interstitial O in non-crystalline InGaZnO₄, site hosting a peroxide anion at net defect charge 0, cation–O distances 1.91 Å (Ga) and 2.63 Å (In) for one atom, 2.17 and 2.24 Å (both In) for the other, electron chemical potential at the CBM, ½O₂ reference state | hybrid DFT (HSE06) (remark: a learned potential made the glass; not checked against measurements, and a related check on crystals missed; one site in one model; includes a lasting rearrangement of the glass) | energy of formation for charge state -2 -1.34 eV
thermal atomic layer deposition of Rh on the (211) face of rhodium from (η5-cyclopentadienyl)bis(η2-ethene)rhodium and then O₂, doses: 10 Pa for 2 s then 100 Pa for 10 s, with 5 s purges | a mean-field microkinetic model on r2SCAN+rVV10//rev-vdW-DF2 (worse than guessing on published processes) (remark: this model missed its lab check; every site acts as a step edge in the model; the precursor already loosens a ligand as it lands; the model has no sink for the precursor's carbon, so any that stays limits growth; no sign that the precursor is stable; saturation is unsure, as dense layers rebuild the surface; the slab's lower magnetic state isn't used) | ALD window upper limit (scan range 50–400 °C) 400 °C
gas-phase dissociative electron attachment e⁻ + AlMe2(CH2SiMe3) → AlMe(CH2SiMe3) + CH3⁻ | B2GP-PLYP-D3(BJ)//ωB97X-D3(BJ) (remark: not checked against measurements) | thermodynamic energy threshold E_thr at 0 K 3.50 eV
bixbyite In₂O₃, F-F pair (F_O–Fᵢ), charge +1, spin 1/2, about C1 symmetry, nucleus: In with 6 O at 2.09 to 2.22 Å, 2.09 Å from the atom with the most spin | PBEsol on HSE06 geometries (remark: the isotropic part lacks core polarization) | A_iso(¹¹⁵In) -160 MHz | anisotropic ¹¹⁵In hyperfine interaction constant b (A∥ = a + 2b) 4.32 MHz
clean Mo(110), reaction Si(nPr)(OMe)3 → SiC5H13O2* + CH2O* + H* (in which further bonds part too; Si(nPr)(OMe)3 = trimethoxy(propyl)silane), 1.12 nm² periodic slab model | optB88-vdW//r2SCAN+rVV10 (remark: r2SCAN+rVV10 missed its lab check on barriers; the adsorbed molecule has a nearly broken bond) | transition-state energy relative to the adsorbed state 0.47 eV
amorphous SiO₂ with 4.1 OH/nm², reaction [C7H17NO2Si]H* + Ru(EtCp)2 → [C7H17NO2Si]Ru(EtCp)* + EtCpH (Ru(EtCp)2 = bis(ethylcyclopentadienyl)ruthenium) at a full inhibitor layer of (3-aminopropyl)triethoxysilane (bound by APTES + H* → SiC7H18NO2* + C2H6O; 1.4 per nm²), at a gas pressure of 10 Pa, in a 1.45 nm² simulation cell | transition-state theory on r2SCAN+rVV10 (remark: not checked against measurements; an unconfirmed saddle; one patch of a glass that a learned potential made; the slab has a lower form; with estimated vibrations) | log10(A / s⁻¹) for the reaction from the adsorbed state at 250 °C 11.1 | log10 k_fwd (k_fwd in s⁻¹, adsorbed reactant) at 250 °C -13.8
reaction AgH⁻(g) → Ag(g) + H⁻(g) | ωB97M-V//ωB97X-D3(BJ) (remark: not checked against measurements) | energy change on dissociation at 0 K 2.07 eV
acetylacetone (enol) adsorbed on hydroxylated monoclinic HfO2(001), with 7.6 bridging OH per nm², coverage 0.95 per nm², intact | RPA+rSE@PBEsol//r2SCAN+rVV10 (remark: not checked against measurements; at best metastable, as a reacted form is lower in r2SCAN+rVV10) | ΔE_ads (negative means binding) -1.18 eV
clean Cu(111), reaction Zr(NMe2)4 → C8H23N4Zr* + H* (by C-H scission; Zr(NMe2)4 = tetrakis(dimethylamido)zirconium) at a full inhibitor layer of acetic acid (bound by AcOH → C2H3O2* + ½ H2; 6.7 per nm²), 1.48 nm² periodic slab model | r2SCAN+rVV10 (remark: an unconfirmed saddle; the inhibitors move aside, over an unknown barrier) | Bader net atomic charge of the reacting Cu at the saddle point 0.24 e | Bader net atomic charge of the reacting C at the saddle point 0.52 e | Bader net atomic charge of the reacting H at the saddle point -0.15 e
Si(100)-(2×1), with one H on each dimer atom, Ru atom (in C5H5Ru; bonded to 5 C, and to 3 Si of the surface) of the adsorbed product of the step Si-H* + RuCp2 → Si-Ru(C5H5)* + CpH, coverage 0.85 per nm² | PBEsol ΔSCF on r2SCAN+rVV10 geometries (remark: its lab check passed, but had no case like this; its calibration, in a metal, may not carry over; the product may have lower forms; less sure, as electrons probably drifted into a level that the hole pulls down; less sure for a transition metal in a compound) | EB(Ru 3d5/2) (adsorbate-free surface E_vac = 0, calibrated to one experimental line) 284.64 eV
substitutional fluorine impurity (F_O) in amorphous In-Ga-Zn-O of composition In:Ga:Zn = 3:1:1, EF = EC, with ½F₂ and ½O₂ as reference states | HISS (remark: a learned potential made the glass; not checked against measurements; some sites trap no further electrons) | formation energy spread (1σ) over sites at charge +1 0.40 eV
Rh3InPbS2 (R-3m), r2SCAN structure | r2SCAN+SOC | specific Sharvin conductance, (0001) plane 0.0839 ×10¹⁵ S/m² | specific Sharvin conductance, (101̄0) plane 0.167 ×10¹⁵ S/m² | specific Sharvin conductance, (112̄0) plane 0.166 ×10¹⁵ S/m² | specific Sharvin conductance, (101̄1) plane 0.162 ×10¹⁵ S/m²
gaseous SiFClI, name: chlorofluoroiodosilyl radical | ωB97M-V//ωB97X-D3(BJ) | I 5p character of the added electron's orbital in the geometry-optimised anion 29 % | Si 3s character of the added electron's orbital in the geometry-optimised anion 28 % | Si 3p character of the added electron's orbital in the geometry-optimised anion 26 % | Cl 3p character of the added electron's orbital in the geometry-optimised anion 10 % | F 2p character of the added electron's orbital in the geometry-optimised anion 4 % | root-mean-square orbital radius r_rms of the excess electron (relaxed anion) 2.2 angstrom
clean Ru(0001), inhibitor layer of pivalic acid (bound by tBuCOOH → C5H9O2* + ½ H2), inhibitor coverage 0.6 nm⁻² (molecules), 1.57 nm² cell | r2SCAN+rVV10 | van der Waals footprint of the molecules as a fraction of the surface area 0.19 | maximum opening diameter 8.8 angstrom | mean height of the topmost atoms of the molecules above the surface 5.9 angstrom
Sm-doped m-ZrO₂ (P21/c), 18.8 cat% Sm, with 4.69% compensating O vacancies, fully relaxed Zr₂₆Sm₆O₆₁ supercell, one special quasi-random structure | DFT (LDA) (remark: not checked against measurements) | shortest pseudocubic lattice parameter 5.180 angstrom | intermediate pseudocubic lattice constant 5.202 angstrom | longest pseudocubic lattice parameter 5.301 angstrom
gas-phase reaction POCl3 + HF → POFCl2 + HCl | PBE0-D3(BJ) | enthalpy of reaction at 298 K -42.3 kJ mol⁻¹ | entropy change of the reaction at 298 K and 1 bar 10 J/(mol K)
isolated neutral Fe–Ru diatomic system, pair energy minus the sum of the isolated-atom energies, lowest state found | scalar-relativistic CCSD(T) (remark: not checked against measurements) | interatomic potential at 0.7 Å 535.3 eV | interatomic potential at 0.8 Å 299.1 eV | interatomic potential at 0.9 Å 173.5 eV | interatomic potential at 1.1 Å 60.02 eV | interatomic potential at 1.3 Å 18.83 eV | interatomic potential at 1.4 Å 9.864 eV
wurtzite GaN with In on 33.3% of the cation sites, (0001) film at -2% biaxial strain, one quasi-random Ga32In16N48 cell | r2SCAN+rVV10 | mean Ga charge state from Bader partitioning, positive for electron loss 1.66 e | mean In charge state from Bader partitioning, positive for electron loss 1.57 e | mean N charge state from Bader partitioning, positive for electron loss -1.63 e
MFM capacitor at V = 0 (film: Pca21 Hf₀.₅Zr₀.₅O₂ (001), both electrodes: W (110)), 8 cation planes thick, ordered alloy, bcc W strained to fit the film, abrupt single-domain model, polarization counted from cubic fluorite, with 1 O removed for each outermost cation at its top interface, polarized toward the top interface, planes counted from the interface that the polarization points away from | r2SCAN+rVV10 (remark: not checked against measurements) | Bader charge averaged over the cations in cation plane 1 2.42 e | Bader charge averaged over the cations in cation plane 2 2.67 e | Bader charge averaged over the cations in cation plane 3 2.67 e | Bader charge averaged over the cations in cation plane 4 2.67 e | Bader charge averaged over the cations in cation plane 5 2.67 e | Bader charge averaged over the cations in cation plane 6 2.67 e
gaseous CF3CHF, name: 1,2,2,2-tetrafluoroethyl radical | PBE0-D3(BJ)//ωB97X-D3(BJ) | adiabatic IP 9.70 eV
fluorine-doped silicate glass (SiOF) with 7 at% F (Si₃₆F₈O₆₈ supercell), reaction Si-O + H2O → Si-OH + H-O of one molecule with one Si-O bond, one site selected for a low-lying transition state and product, d(Si–O) = 1.63 Å, ∠Si–O–Si = 123°, attacked Si with 4 O neighbors, leaving O with 2 Si | rev-vdW-DF2 on r2SCAN+rVV10 geometries (remark: the same calculation in r2SCAN+rVV10 missed its lab check on reaction energies; the glass is a bond-switching model) | ΔEr with respect to the isolated gas molecule and the empty glass host (exothermic if < 0) -0.42 eV
the aqueous cleavage of the Ge-Si bond of GeH2(SiH3)-SiH3 (a cluster model of SiGe) by HF with H3O⁺, 3 further explicit waters, etchant at 1 mol/L, its parts already together, direct path with no adduct | LC-ωPBE-D3(BJ)/SMD//B3LYP-D4 (remark: this method missed its lab check) | G(reactant complex) − G(separated reactants) at 25 °C 29.6 kJ mol⁻¹ | first-step Gibbs energy barrier relative to the infinitely separated reactants (Ge–F bond making, Ge–Si bond breaking and H transfer, 25 °C) 259.7 kJ mol⁻¹ | ΔG(INT) relative to isolated reactants (bond cleaved, new group on central atom, T = 25 °C) 256.2 kJ mol⁻¹ | ΔG‡(TS2, H transfer) measured from the separated reactants at 25 °C 257.9 kJ mol⁻¹ | Gibbs free energy of the product complex relative to the separated reactants at 25 °C 23.4 kJ mol⁻¹
bare TiN(100) versus amorphous SiO₂ with 4.1 OH per nm², initial uptake of (1-ethyl-1,4-cyclohexadiene)(ethylbenzene)ruthenium with no inhibitor, p_precursor = 10 Pa | transition-state theory on r2SCAN+rVV10 (no better than guessing on published processes) (remark: this method missed its lab check on sticking probabilities; first steps on ideal surfaces, not a film's selectivity; one patch of a glass that a learned potential made; the limits are for a further step that takes 1 s or no time; the reference surface relaxed to a lower form; the slab has a lower form; this approach missed its lab check on selectivity; uptake on SiO2 is rough; uptake on TiN(100) may be too low) | lower bound of log10 of the TiN(100)-to-SiO₂ uptake-rate ratio at 150 °C -7.2 | lower bound of log10 of the TiN(100)-to-SiO₂ uptake-rate ratio at 250 °C -6.6 | lower bound of log10 of the TiN(100)-to-SiO₂ uptake-rate ratio at 350 °C -5.7 | upper bound on log10(r_TiN(100)/r_SiO₂) at 150 °C -2.9 | upper bound on log10(r_TiN(100)/r_SiO₂) at 250 °C 0.6 | upper bound on log10(r_TiN(100)/r_SiO₂) at 350 °C 1.9
clean Ir(111), N atom (bonded to 2 H, and to 2 Ir of the surface) of intact adsorbed NH2, θ = 0.98 nm⁻² | r2SCAN ΔSCF on r2SCAN+rVV10 geometries (remark: not checked against measurements) | N 1s BE shift from N with 3 bonded H neighbors in NH₃ vapor (WF of the adsorbate-free surface added) -1.55 eV | N 1s BE shift due to initial-state effects, relative to N with bonds to 3 H in NH₃ vapor, with the adsorbate-free surface's WF added 3.22 eV | screening contribution to the N 1s binding energy shift with respect to N bound to 3 H in gaseous NH₃, with the work function of the adsorbate-free surface added -4.77 eV